1. HfMoSn2Se8 in C2/m, two-dimensional (2D) nanosheet, 1 layer: r²SCAN+rVV10 (remark: not the ground state) workfunction 6.0 eV
2. Sc2AlSi2 in C2/m, Sb substituting for Si, 1 in 12: r²SCAN substitution energy 0.7 eV
3. trirutile Ta2VO6: HSE (remark: not the ground state) theoretical widest gap in the density of states around EF 1.329 eV, theoretical electronic gap between occupied and empty levels 1.329 eV, maximum local spin moment 2.303 μ_B
4. A15 W3Si in Pm-3n, Ge substituting for Si, 25% Ge: GGA-PBEsol density of states within about 0.4 eV of the Fermi energy 0.428 states/eV per atom
5. Cu4MoWSe8 in I-4m2: v2-sregTM me* 1.04 mₑ
6. Sn3SSe5 in P31m: vdW-DF3-opt1 me* 0.29 mₑ
7. Ba3WO6 in C2/m, (010) surface, 12.1 Å film: HSE mean nearest-neighbour (NN) spacing 2.125 angstrom, slab thickness between the outermost nuclei 11.41 angstrom, smallest interatomic separation 1.793 angstrom
8. BaCaIr2N2 in P-4m2, neutral Ca antisite on the Ir site (Ca_{Ir}), 24-atom cell, from the pure elements: TM (remark: doubtful: it includes the strain energy of another functional's geometry) ΔEf 0.8 eV